Simulation summary

According to r2SCAN, LuZn3 (Pnma) has a net magnetic moment μ of 0.00 μB per atom.

At the r2SCAN+rVV10 level, tungstenite (WS2) (P6_3/mmc, No. 194) shows a net magnetic moment μ of 0.00 μB per atom.

At the r2SCAN+rVV10 level, ZrSi2-type LuGe2 shows a net magnetic moment μ of 0.00 μB per atom.

At the HSE06 level, TlBiO2 (P4mm, No. 99) shows a net magnetic moment μ of 0.00 μB per atom.